Simulation summary

[r2SCAN+rVV10+SOC] rhombohedral Zn3Cd2S2Te3 [R3m], neutral vacancy on the S sublattice (V(S)) (next to 1 Cd and 3 Zn), 30-atom supercell, referenced to the pure elements (remark: doubtful: it includes the strain energy of another functional's geometry): ΔEf = 2.91 eV
[r2SCAN] Ba2MgAs2 [Cmc21], (100) surface, 6.8 Å film: IP = 3.20 eV
[PBEsol] NbIr3 [Pm-3m], Sb substituting for Ir, 1 in 24: substitution energy E_sub = 1.81 eV
[HSE06] monoclinic ZnPVO5 [C2/c], neutral vacancy on the Zn sublattice (v(Zn)), supercell size: 32 atoms: computed largest eigenvalue gap in the neighborhood of the Fermi level = 0.958 eV, computed highest occupied to lowest unoccupied eigenvalue gap = 0.958 eV, total spin magnetic moment of the cell = 6 μB, maximum atom-resolved spin moment = 1.281 μB
[DD-r2SCANH] orthorhombic Ca2Al2O5 (dicalcium aluminate) [Ima2], Be atom occupying an Al lattice site (Be(Al)) (4-fold site), 1 out of 8: computed largest eigenvalue gap in the neighborhood of the Fermi level = 6.059 eV, computed highest occupied to lowest unoccupied eigenvalue gap = 0.000 eV
[PBEsol] orthorhombic Nb2C (diniobium carbide) [Pnma], Bi atom occupying a Nb lattice site (Bi(Nb)) (site 2 of 2), 1 out of 16: DOS within ~0.4 eV of EF = 0.457 states/eV per atom
[r2SCAN+rVV10] SrPb2O2Cl2 [C2/m], sheet, 1 layer: avg. NN distance rNN = 2.442 Å, distance between the outermost atomic planes = 3.911 Å, length of lattice vector a = 3.894 Å, unit-cell edge length b = 13.38 Å
[PBEsol] orthorhombic MnGdCsSe3 [Cmcm], Cl atom occupying a Se lattice site (Cl(Se)) (next to 2 Mn), 1 out of 18 (remark: not the ground state): substitution energy E_sub = -0.18 eV